[r2SCAN+rVV10] Sr4ZrN4 in P-1, No. 2: calculated band gap = 1.24 eV